Calculated properties

## barium cobalt orthosilicate (I-4)
r²SCAN+U results
formation energy: -2.67 eV per atom

## Li6AsF3 (Cmcm)
r2SCAN results
formation energy: -2.17 eV per atom

## F4 H3 I1 Si2 (R3m)
r²SCAN+D4 results
formation energy: -1.73 eV per atom

## Hf1 Na1 O8 Ta1 W1 (I-4)
r2SCAN results
formation energy: -2.85 eV per atom